* (10-1)-oriented Sr2LaSbO6 surface in P2_1/c, terminated by O over O and O: r²SCAN energy of filled surface states above the top of the valence band 0.19 eV, energy separation of unfilled surface states below the conduction-band bottom 1.06 eV, direction-averaged surface stress (tensile positive) 1.6 N/m
* Ba4PtO6 in R-3c, (10-11) surface, ending in O over 2 Ba, from the bulk band edges: r²SCAN E_vac − E_CBM 0.2 eV